Simulation summary

α-cristobalite SiO<sub>2</sub>(101) with OSiMe3 and OH coverages of 2.4 and 2.4 nm⁻², surface C atom (bonded to 3 H, and to C of the adsorbate; 0.1 Å below the adsorbate-free surface's top heavy atom) beside reacted COS (turned into C2H3OS (with CH3 from the slab, on Si)), coverage 0.61 per nm² by r²SCAN+rVV10 (remark: one of several forms of this termination; other products may be lower) -> d_C-H 1.09 Å, bond distance r(C–C) to the adsorbate 1.49 Å